DFT results

MACE-MPA-0 (machine-learned potential) predicts that aluminum-site zinc in AlN (space group F-43m) (1 in 27) has an energy of substitution of 3.13 eV.

GGA-PBEsol predicts that copper-site mercury in Cu2MgGeTe4 (space group I-42m) (1 in 10) (remark: doubtful) has an energy of substitution of 0.19 eV.

r²SCAN predicts that cadmium-site mercury in Zn2Cd2SSe3 (space group Amm2) (1 in 8) has an energy of substitution of 1.07 eV.

GGA-PBEsol gives magnesium-site lutetium (site 2 of 2) in BiMgO3 (space group R3) (1 in 8) an energy of substitution of -2.41 eV.

PET-OMAD-S (machine-learned potential) gives silicon-site gallium (10-fold site) in Y5Si3 (space group Fmmm) (1 in 12) an energy of substitution of 0.36 eV.

GGA-PBEsol predicts that scandium-site tantalum in PdScMg2 (space group Cmcm) (1 in 6) has an energy of substitution of 2.13 eV.

r2SCAN+D3(BJ)-ATM predicts that tellurium-site iodine in stannite-type SnCdCu2Te4 (1 in 16) has an energy of substitution of 0.27 eV.

GGA-PBEsol predicts that niobium-site tungsten in Mo5Nb (space group C2/m) (1 in 6) (remark: doubtful) has an energy of substitution of 0.22 eV.

HSE predicts that nitrogen-site sulfur (site 4 of 7) in Al3Sc4N7 (space group Cm) (1 in 21) (remark: doubtful) has an energy of substitution of 2.58 eV.

r²SCAN gives gold-site lead in L12-ordered CuAu3 (1 in 24) an energy of substitution of 0.80 eV.

r²SCAN predicts that gold-site cadmium in AuCo2Si4 (space group R-3m) (1 in 4) has an energy of substitution of 0.23 eV.

r²SCAN gives astatine-site selenium (2-fold site) in a sheet of LaAt3 (1 in 24) an energy of substitution of 1.47 eV.

HSE gives germanium-site cobalt in α-cristobalite GeO2 (1 in 8) an energy of substitution of 3.28 eV.

MACE-MPA-0 (machine-learned potential) predicts that platinum-site palladium (site 3 of 5) in Pt5Co (space group Amm2) (1 in 30) has an energy of substitution of -0.01 eV.

r2SCAN+rVV10 gives Cl substituting for S (site 3 of 4) in LiMoS2 (space group P-1) (1 in 24) an energy of substitution of 0.96 eV.

PET-OMat-S (machine-learned potential) predicts that Sn substituting for Mn in L12 Mn3Ge (space group Pm-3m) (1 in 24) has an energy of substitution of 1.66 eV.

BEEF-vdW predicts that Tl substituting for Pb in CsPbCl2Br (space group Cmmm) (1 in 6) has an energy of substitution of 1.39 eV.

HSE gives zinc-site calcium in B1 ZnO (1 in 27) (remark: doubtful: it includes the strain energy of another functional's geometry) an energy of substitution of -2.83 eV.

LDA predicts that P substituting for Se (site 1 of 3) in Sc4SSe5 (space group C2/m) (1 in 15) (remark: doubtful: it includes the strain energy of another functional's geometry) has an energy of substitution of 1.68 eV.

GGA-PBEsol predicts that zinc-site yttrium (site 2 of 2) in ZnCdO2 (space group P2) (1 in 6) has an energy of substitution of -4.31 eV.

r²SCAN predicts that cadmium-site indium (site 5 of 6) in Cd6MgSe3Te4 (space group R3m) (1 in 18) has an energy of substitution of 0.82 eV.

GGA-PBEsol predicts that Ru substituting for Si in chalcopyrite ZnSiAs2 (space group I-42d) (1 in 8) has an energy of substitution of 1.51 eV.

HSE predicts that titanium-site scandium in Ag4Ti (space group C2/m) (1 in 6) has an energy of substitution of -1.68 eV.

HSE predicts that carbon-site boron in Sc8C3Se3O (space group R-3m) (1 in 6) has an energy of substitution of 1.02 eV.

SevenNet-0 (machine-learned potential) gives palladium-site lithium in NiPdSr6 (space group P-31c) (1 in 4) an energy of substitution of 1.89 eV.

HSE predicts that Se substituting for Si in chalcopyrite ZnSiP2 (space group I-42d) (1 in 8) has an energy of substitution of 3.40 eV.

r2SCAN+SOC gives V substituting for Ti in B11 TiAg (space group P4/nmm) (1 in 16) (remark: doubtful: it includes the strain energy of another functional's geometry) an energy of substitution of 0.73 eV.

r²SCAN predicts that antimony-site arsenic in Ga2Hf5Sb (space group Fmmm) (1 in 4) has an energy of substitution of -0.54 eV.

HSE predicts that zinc-site gallium in InZnZr4C2 (space group P-6m2) (1 in 4) has an energy of substitution of -0.99 eV.

PET-OMat-S (machine-learned potential) gives iridium-site rhodium in Zn2IrMg (space group I4/mmm) (1 in 9) an energy of substitution of -0.29 eV.

HSE gives tellurium-site antimony (next to 1 Be and 3 Zn) in ZnHgBe2Te4 (space group P3m1) (1 in 16) (remark: doubtful: it includes the strain energy of another functional's geometry) an energy of substitution of 1.56 eV.

r²SCAN gives Ga substituting for Pd in MoSi2-type Ti2Pd (space group I4/mmm) (1 in 9) an energy of substitution of 0.48 eV.